{"compound": "Dy2O3", "space_group": "Ia-3", "system": "Ge on Dy's site, on the 8a site with 6 O neighbours at a mean 2.28 Å", "method": "HSE06 hybrid DFT", "remark": "this method missed its lab check", "highest stable charge [e]": 1, "lowest stable charge [e]": -1}
{"compound": "Ruddlesden-Popper Sr3Ti2O7 with 2 Ti replaced by Hf per 2 formula units", "system": "lowest arrangement found, stress-free, space group Cc, the ideal Ruddlesden-Popper cell's axes a ≤ b", "method": "DFT (PBEsol)", "remark": "not checked against measurements", "lattice constant a [Å]": 3.978, "lattice constant b [Å]": 3.978, "lattice constant c [Å]": 20.615, "volume per formula unit [Å³]": 163.13, "mean bond angle at the anions that join octahedra [degrees]": 163.7, "largest deviation of a cell angle from 90° [degrees]": 0.2}
{"compound": "a-In-Ga-O (cation ratio In:Ga = 3:1)", "system": "metal atom (of those within 4 Å) whose 1s level changes most at an O vacancy (charge +2)", "method": "r2SCAN meta-GGA", "remark": "such values missed their lab check, which had only other elements; a learned potential made the glass; some sites include a lasting rearrangement of the glass", "size of the quadrupole coupling C_Q of ¹¹⁵In (mean over 12 sites where that is In) [MHz]": 232, "size of the quadrupole coupling C_Q of ¹¹⁵In (lowest of 12 sites where that is In) [MHz]": 92, "size of the quadrupole coupling C_Q of ¹¹⁵In (highest of 12 sites where that is In) [MHz]": 412, "scatter (1σ) of the size of the quadrupole coupling C_Q of ¹¹⁵In (over 12 sites where that is In) [MHz]": 99, "size of the quadrupole coupling C_Q of ¹¹⁵In (mean over the 7 sites where it's bonded to 5 O) [MHz]": 251, "size of the quadrupole coupling C_Q of ¹¹⁵In (mean over the 3 sites where it's bonded to 6 O) [MHz]": 128}
{"compound": "F/diamond(100), coverage 15.8 F nm⁻², adsorbed on the clean 2×1 reconstruction with symmetric dimers", "system": "reaction HF(g) → F(surface) + 1/2 H2(g), 1.01 nm^2 surface supercell", "method": "RPBE//r²SCAN+rVV10", "remark": "r2SCAN+rVV10 missed its lab check on metals; r2SCAN+rVV10's magnetism here may be an artefact", "mean reaction energy (from zero up to this coverage) [eV]": -0.54}
{"compound": "In-Ga-Zn oxide (amorphous, 1:3:6 metal atomic ratio)", "system": "O atom (neighbours Zn at 1.93 Å (which has 4 O), Zn at 2.03 Å (4 O), In at 2.17 Å (5 O), In at 2.29 Å (4 O); 2.9 Å from the defect) at an O vacancy (charge +1; the missing O was bonded to 1 In and 2 Zn; nearest metals In at 2.0 Å, Zn at 2.5 Å, Zn at 2.9 Å, Zn at 2.9 Å and Zn at 3.0 Å)", "method": "r2SCAN meta-GGA", "remark": "a learned potential made the glass; it may ionize in a larger cell; this form is never the stable one in HSE06", "net s spin on the atom (in its PAW sphere) [electrons]": 0.009, "net p spin on the atom (in its PAW sphere) [electrons]": 0.033}
{"compound": "reaction Al(C2H5)(EtCp)* → Al(C2H5)* + (EtCp)* on Al-terminated RuAl(100)", "method": "optB88-vdW//rev-vdW-DF2", "remark": "the same calculation in rev-vdW-DF2 missed its lab check", "activation barrier from the adsorbed reactant [eV]": 0.62}
{"compound": "bare TiN(100) slab", "system": "reaction Ru(PhEt)(Et-chd) → Ru(PhEt)* + Et-chd* (Ru(PhEt)(Et-chd) = (1-ethyl-1,4-cyclohexadiene)(ethylbenzene)ruthenium) at a full inhibitor layer of aniline (bound by aniline → C6H6N* + ½ H2; 4.5 per nm²), surface cell area 1.78 nm², p = 10 Pa", "method": "transition-state theory on r²SCAN+rVV10", "remark": "not checked against measurements; a structure isn't fully relaxed; a surface atom is drawn up, over an unknown barrier; from a constrained structure, not a true saddle; its electronic state is in doubt; the final products' energy is unknown; with estimated vibrations", "log10 of the net rate per site in s⁻¹, ignoring competing reactions (150 °C)": -66.1, "log10 of the net rate per site in s⁻¹, ignoring competing reactions (250 °C)": -53.7, "log10 of the net rate per site in s⁻¹, ignoring competing reactions (350 °C)": -45.3}
{"compound": "InGaZnO4 (amorphous, quench rate = 270 K/ps)", "system": "O atom (bonded to 1 In and 2 Ga; 2.93 Å from the defect) at interstitial H (charge -1; as H on metal; nearest metals Zn at 1.6 Å, In at 2.1 Å, Ga at 2.3 Å, Ga at 2.9 Å and Ga at 3.0 Å)", "method": "r2SCAN meta-GGA", "remark": "such values missed their lab check; a learned potential made the glass; usually not the lowest form at this charge", "quadrupole coupling C_Q of ¹⁷O [MHz]": 4.62, "field-gradient asymmetry η": 0.66}
{"compound": "cuprite (dicopper oxide)", "system": "nickel atom occupying a copper lattice site (NiCu)", "method": "r2SCAN meta-GGA", "unpaired electrons (charge 0)": 1, "unpaired electrons (charge -1)": 0.0, "local moment on the Ni atom (charge 0, in its PAW sphere) [μB]": 0.64}
{"compound": "cyclo[C(C(CH2)(CH3))CHCHC(CH3)CHCH]* → cyclo[C(C(CH2)2)CHCHC(CH3)CHCH]* + H* on Ru(10-15)", "method": "RPBE//rev-vdW-DF2", "activation barrier from the adsorbed reactant [eV]": 0.77, "energy of the transition state relative to the gas-phase reactant [eV]": -0.93}
{"compound": "H-terminated Si(100)-(2×1), one H per dimer atom, with 3.4 HCl per nm² adsorbed", "system": "removal of one surface atom as SiCl2(g), 1.18 nm^2 surface supercell", "method": "RPBE//r²SCAN+rVV10", "remark": "not checked against measurements; a rebuilt layer, which a real surface needn't reach; an upper bound", "removal energy (at the easiest site found, with any ligands taken from the surface) [eV]": 1.20}
{"compound": "amorphous In-Zn oxide (In:Zn = 5:1)", "system": "In atom (bonded to 4 O and 1 H; to 5 O without the defect; 1.97 Å from the defect) at an O vacancy holding two H (charge +2; as one H on metal and a hydroxyl; the missing O was bonded to 3 In; nearest metals In at 2.1 Å, In at 2.1 Å, In at 2.3 Å, In at 3.4 Å and In at 3.6 Å)", "method": "LAK on r²SCAN geometries", "remark": "such values missed their lab check, which had only other elements; a learned potential made the glass; includes a lasting rearrangement of the glass", "quadrupole coupling C_Q of ¹¹⁵In [MHz]": 149}